DFT results

## LiSb3O8 (P21/c)
HSE06 hybrid DFT results
remark: doubtful: it includes the strain energy of another functional's geometry
formation enthalpy: -1.52 eV/atom

## CsRbTeSe (P3m1)
MS1 results
V/N: 48.4 Å³/atom

## Sc2CI2 (P-3m1)
HSE06+D3 results
lattice parameter along the a axis: 3.632 angstrom
lattice parameter c: 10.20 angstrom
mass per unit volume: 5.070 g/cc
average nearest-neighbour interatomic distance: 2.613 angstrom
shortest Sc–X distance (X in the first shell): 2.405 angstrom
distance from scandium to the furthest atom in its first coordination sphere: 2.405 angstrom

## Nb10Pb7 (P-31m), -1.6% biaxial strain in the (0001) plane
PET-MAD-S 1.6 (machine-learned potential) results
V/N: 20.9 Å³/atom

## MnRu4CuGa2 (P4/mmm)
DFT (PBEsol) results
magnetization M: 0.27 μ_B/atom

## Nb4GaC3 (P63/mmc)
vdW-DF2 results
remark: doubtful: it includes the strain energy of another functional's geometry
formation enthalpy: -0.53 eV/atom

## RuRh4Ni5 (P3m1), +2.25% biaxial strain in the (0001) plane, other dimensions held
DFT (PBEsol) results
density of states within about 0.2 eV of the Fermi energy: 1.737 states/eV per atom
spin polarisation near the Fermi level: -36.00 %
highest spin magnetic moment among all atomic sites: 0.810 μB
E_strained − E_unstrained: 21.71 meV per atom
average of the two in-plane principal stresses (tension taken as positive): 11.74 GPa

## Ni5PtSi3 (Amm2)
DFT (PBEsol) results
remark: doubtful: it relaxed to a cell whose proportions differ from the given one's by over 8%
density of states within about 0.2 eV of the Fermi energy: 0.270 states/eV per atom

## GaSc2N3 (Imm2)
DFT (PBEsol) results
threshold energy for strong absorption (10 per micrometer): 3.353 eV
optical reflectivity at a wavelength of 589 nm: 23.09 %
real refractive index (589 nm): 2.850
optical extinction coefficient at a wavelength of 589 nm: 0.000
real refractive index (193 nm): 1.794
optical extinction coefficient at a wavelength of 193 nm: 2.230

## PdPtCu4Zn6 (I4/mmm)
DFT (PBEsol) results
lowest zone-centre optic mode frequency (negative when imaginary): 39.98 cm^-1

## Hf4GaSe8 (F-43m)
SevenNet-0 (machine-learned potential) results
V/N: 25.4 Å³/atom

## LuCoGaO4 (Cm)
r2SCAN meta-GGA results
magnetization M: 0.00 μ_B/atom

## LuCrO4 (I41/amd), spins alternating (001) planes
DFT (PBEsol) results
calculated band gap Eg: 0.00 eV

## CsRbCu4As2 (Pmm2)
DFT (PBEsol) results
formation enthalpy: -0.14 eV/atom

## K2PdHg2Cl8 (C2/m)
HSE06 hybrid DFT results
lattice parameter along the a axis: 11.36 angstrom
unit-cell parameter b: 6.914 angstrom
lattice parameter c: 10.12 angstrom
mass per unit volume: 3.789 g/cc
average nearest-neighbour interatomic distance: 2.467 angstrom
lattice angle β of the conventional cell: 106.5 deg

## PdCuAsO (P4/nmm)
r2SCAN meta-GGA results
lattice parameter along the a axis: 3.917 angstrom
lattice parameter c: 8.605 angstrom
mass per unit volume: 6.561 g/cc
average nearest-neighbour interatomic distance: 2.226 angstrom

## L11 PtCu (R-3m), +1.6% biaxial strain in the (10-10) plane
DFT-LDA results
density of states within about 0.2 eV of the Fermi energy: 0.399 states/eV per atom
⟨vF⟩: 7.873 10⁵ m/s
E_strained − E_unstrained: 7.723 meV per atom
average of the two in-plane principal stresses (tension taken as positive): 5.765 GPa

## PaRu2In (Fm-3m), +1.6% biaxial strain in the (001) plane, other dimensions held
DFT (PBEsol) results
remark: without LO-TO splitting
maximum zone-center phonon frequency (no LO-TO splitting): 156 cm^-1

## Fe7Ge (Fm-3m)
DFT (PBEsol) results
formation enthalpy: 0.02 eV/atom

## TiNb2NiSi4 (Pm)
HSE06 hybrid DFT results
formation enthalpy: -0.53 eV/atom

## BaAgAl2 (R-3m), on the lattice of BaAgZn2
DFT (PBEsol) results
density of states within about 0.2 eV of the Fermi energy: 0.835 states/eV per atom
⟨vF⟩: 3.607 10⁵ m/s

## WTlF6 (R-3)
DFT (PBEsol) results
remark: doubtful
lattice parameter c: 16.19 angstrom

## AsS2 (C2)
r2SCAN+D3(BJ) results
V/N: 23.4 Å³/atom

## Pt4Ru5 (I4/mmm)
r2SCAN meta-GGA results
mass per unit volume: 16.54 g/cc
average nearest-neighbour interatomic distance: 2.682 angstrom
lattice parameter along the a axis: 2.709 angstrom
lattice parameter c: 35.20 angstrom
mean distance d_avg of the 12 nearest atoms from the Pt site: 2.772 angstrom

## Mg2NiSe4 (Imma)
SCAN results
remark: doubtful: it includes the strain energy of another functional's geometry
formation enthalpy: -0.74 eV/atom

## PbCd2ZnSe4 (Cm)
DFT (PBEsol) results
electron effective mass m*: 0.21 mₑ

## BeCuGaSe3 (Cm), Cm order with 57% unlike pairs
DFT (PBEsol) results
remark: doubtful: it relaxed to a cell whose proportions differ from the given one's by over 8%
formation enthalpy: -0.52 eV/atom

## Ti2Nb5 (C2/m)
HSE06 hybrid DFT results
density of states within about 0.2 eV of the Fermi energy: 1.103 states/eV per atom

## CdHg4Se5 (I-4), -4.5% biaxial strain in the (001) plane
DFT (PBEsol) results
E_strained − E_unstrained: 15.53 meV per atom
average of the two in-plane principal stresses (tension taken as positive): -1.932 GPa

## SiP2O7 (P63/m)
DFT (PBEsol) results
low-frequency dielectric constant: 6.0

## Ba2LaTaO6 (R-3), +0.75% uniaxial strain along [1-100]
AM05 results
calculated minimum direct band gap: 3.675 eV

## In3Ga4AlSb8 (Pm)
PET-OMAD-S (machine-learned potential) results
bulk elastic modulus: 45 GPa